Simulation summary

GGA-PBE gives SnRuSr2O6 [I4/m] (remark: not the ground state) an E_f of -2.0 eV atom⁻¹.
PET-OMAD-S+D3(BJ) (machine-learned potential) gives Mo2SSe3 [P-3m1] (P-3m1 order with 5% unlike pairs) an E_f of -0.8 eV atom⁻¹.
GGA-PBE gives Ga4AsSb3 [Amm2] an E_f of -0.2 eV atom⁻¹.
SCAN gives Ca3Sr [Pm-3m] an E_f of 0.0 eV atom⁻¹.
PBE+D3(BJ) predicts that Sn3ZrS3Se5 [Pm] has an E_f of -0.7 eV atom⁻¹.
GGA-PBEsol predicts that TiGd2N3 [Immm] has an E_f of -1.7 eV atom⁻¹.
Experimentally, AlAu (phase not stated) has a formation enthalpy of -77.4 kJ/mol (assumed ordered). MACE-MPA-0 (machine-learned potential) predicts that AlAu [Pm-3m] has an E_f of -0.3 eV atom⁻¹.
DFT-LDA gives ZrSn2S5Se [P3m1] (remark: doubtful: it includes the strain energy of another functional's geometry) an E_f of -0.9 eV atom⁻¹.
MACE-MPA-0 (machine-learned potential) gives Al3In2P2As3 [R3m] an E_f of -0.4 eV atom⁻¹.
When PbTe (Fm-3m) is measured, the formation enthalpy is -70.7 kJ/mol, or -0.366 eV/atom (298 K). GGA-PBEsol gives B2 PbTe (remark: doubtful: it includes the strain energy of another functional's geometry) an E_f of -0.2 eV atom⁻¹.
PET-OMAD-S (machine-learned potential) predicts that NbTaSb2 [Imm2] has an E_f of -0.1 eV atom⁻¹.
GGA-PBEsol predicts that L10 ZnPt [P4/mmm] has an E_f of -0.6 eV atom⁻¹.
WC predicts that Tl2ZnLa2Li [P-6m2] (remark: doubtful: it includes the strain energy of another functional's geometry) has an E_f of -0.3 eV atom⁻¹.
WC gives RuMo [P-3m1] (remark: doubtful: it includes the strain energy of another functional's geometry) an E_f of 0.2 eV atom⁻¹.
DFT-LDA predicts that NaCl-type VH has an E_f of -0.3 eV atom⁻¹.
rev-vdW-DF2 predicts that GaGe2InTe5 [P3m1] has an E_f of -0.1 eV atom⁻¹.
PBE+D3(BJ) gives HgInAlTe4 [I-4] (remark: doubtful: it includes the strain energy of another functional's geometry) an E_f of -0.3 eV atom⁻¹.
MACE-MPA-0 (machine-learned potential) gives AlB4N5 [R3m] an E_f of -1.0 eV atom⁻¹.
GGA-PBEsol predicts that HgNa2Cl3 [P-3m1] has an E_f of -1.3 eV atom⁻¹.
PET-OMat-S (machine-learned potential) predicts that Hf3PtSi4 [Pm] has an E_f of -0.6 eV atom⁻¹.
GGA-PBEsol predicts that YGe2NbO8 [I-4] has an E_f of -2.5 eV atom⁻¹.
MACE-MPA-0 (machine-learned potential) predicts that PbAu4SiSb4 [Amm2] has an E_f of 0.1 eV atom⁻¹.
DFT-LDA predicts that CuBa2TeO6 [I4/mmm] (remark: doubtful: it includes the strain energy of another functional's geometry) has an E_f of -2.2 eV atom⁻¹.
GGA-PBE predicts that Sn2Cu3Pd3 [R-3m] has an E_f of -0.2 eV atom⁻¹.